Simulation summary

Crystal  Case  Functional  Remark  Energy of the passivation reaction with H2 and O2 molecules as atom reservoirs, Fermi level at the mid-gap of Si, exothermic < 0 [eV]  Passivation reaction energy (negative if exothermic) from H2O (Fermi level at mid-gap of Si) [eV]
an O vacancy with added H and OH near the interface of Si4O5N2 on Si(001)  0.3 Å into the amorphous Si4O5N2 from interface 1  HISS  one site in one model; a lower structure may be missing; its depth differs with its charge; not checked against measurements  -4.49  -1.73